DFT results

Compound	Functional	Remark	Result
interstitial Re inside the layer in free-standing monolayer 2H-WSe2	hybrid DFT (HSE06)	its charges may be different centres	favoured charge state q for E_F in the middle of the gap 0.00 e; most positive stable charge state 1 e; most negative thermodynamically stable charge -1 e
an adatom of Ni on the S face on free-standing monolayer WSSe (Janus 2H)	r2SCAN+rVV10	-	favoured charge state q for E_F in the middle of the gap 0.00 e
Cd on B's site beside a vacancy of N in free-standing monolayer h-BN	rev-vdW-DF2	-	favoured charge state q for E_F in the middle of the gap 0.00 e
vanadium on In's site in free-standing monolayer InSe	hybrid DFT (HSE06)	a charge is only barely stable	favoured charge state q for E_F in the middle of the gap 0.00 e; most positive stable charge state 1 e; most negative thermodynamically stable charge -1 e
substrate-free 1L-GaS with one adsorbed In atom	r2SCAN+rVV10	-	favoured charge state q for E_F in the middle of the gap 1 e
substitutional Te on one S site with an adjacent S vacancy on the opposite side of free-standing monolayer 2H-WS2	r2SCAN+rVV10	-	favoured charge state q for E_F in the middle of the gap 0.00 e
atomic nickel adsorbed on a freestanding buckled honeycomb monolayer of antimony	hybrid DFT (HSE06)	-	favoured charge state q for E_F in the middle of the gap 0.00 e; only thermodynamically stable charge state 0.00 e
As on Sn's site in free-standing monolayer 1T-SnSe2	dielectric-dependent range-separated hybrid r2SCAN	-	favoured charge state q for E_F in the middle of the gap 0.00 e; most positive stable charge state 1 e; most negative thermodynamically stable charge -1 e
Al_i (intralayer) in free-standing monolayer 2H-MoSe2	rev-vdW-DF2	its charges may be different centres	favoured charge state q for E_F in the middle of the gap 0.00 e
(CH2)_Te in free-standing monolayer 2H-MoTe2	r2SCAN+rVV10	-	favoured charge state q for E_F in the middle of the gap 0.00 e
(Ni_MoV_S) pair in suspended monolayer 2H-MoS2	r2SCAN+rVV10	-	favoured charge state q for E_F in the middle of the gap 0.00 e
an adatom of Ni on free-standing monolayer PdS2 (pentagonal)	hybrid DFT (HSE06)	-	favoured charge state q for E_F in the middle of the gap 0.00 e; most positive stable charge state 0.00 e; most negative thermodynamically stable charge -1 e
Pt-substitutional Fe in freestanding ML 1T-PtS2	dielectric-dependent range-separated hybrid r2SCAN	-	favoured charge state q for E_F in the middle of the gap 0.00 e; most positive stable charge state 1 e; most negative thermodynamically stable charge -1 e
Al_P in single-layer phosphorene without substrate	rev-vdW-DF2	-	favoured charge state q for E_F in the middle of the gap 0.00 e
free-standing GaSe monolayer with Sb at the Se site	r2SCAN+rVV10	-	favoured charge state q for E_F in the middle of the gap -1 e